DFT results

a shorted capacitor of polar (Pca21) Hf0.5Zr0.5O2 (001) between N-ended TiN(111) electrodes, 8 cation planes thick, ordered alloy, rock-salt TiN strained to fit the film, abrupt single-domain model, polarization counted from cubic fluorite, with 1 O removed for each outermost cation at its top interface by RPBE on r2SCAN+rVV10 geometries (remark: not checked against measurements; an electrode reconstructed; such voltages were far off in lab checks, mostly with the wrong sign) -> (φ_n^top − φ_n^bottom)/e at zero displacement field -1.19 V
short-circuited HfN(111)/Ga0.67Sc0.33N(0001)/HfN(111) capacitor with a wurtzite film and N-terminated electrodes, 8 cation planes thick, ordered alloy with zigzag chains of the rarer cation, rock-salt HfN strained to fit the film, abrupt single-domain model by RPBE on r2SCAN+rVV10 geometries (remark: the same calculation in r2SCAN+rVV10 missed its lab check; an electrode reconstructed; includes any change in the interface's bonding) -> electron barrier change ΔΦ_n upon polarization switching (away from the electrode minus toward it) 1.46 eV
SiO2(101) (α-cristobalite, 4.9 single silanols/nm²), band of the symmetric Si-C stretch of CH3 bonded to Si (mixed with the motion of the slab's own bonds; symmetric Si-O stretch of O bonded to two Si; one mode per cell) at the reacting site after the step O-H* + SiMe3(OEt) → O-SiMe2(OEt)* + CH4, 1.6 nm² cell by DFT-PBEsol (remark: not checked against measurements; the product may have lower forms; less sure, as it couples to atoms that were held) -> I_IR per cell (E ⊥ surface) 6.8 km/mol
amorphous Ga-Zn oxide (Ga:Zn = 1:1), Ga atom (with a share of the trapped electrons; neighbours O at 1.94, 1.94 and 1.96 Å; nearest metal Zn at 2.41 Å; 3.87 Å from the defect) at interstitial H (charge -1; as a hydroxyl; nearest metals Zn at 2.4 Å, Ga at 2.5 Å, Ga at 2.6 Å, Zn at 2.6 Å and Ga at 2.9 Å) by LAK ΔSCF on r2SCAN geometries (remark: not checked against measurements; a learned potential made the glass; metals trap two of the electrons; without the cell's charged background, about 0.2 eV higher per unit of positive charge) -> gallium 2p core-level binding energy minus its mean value in the film without defects -0.32 eV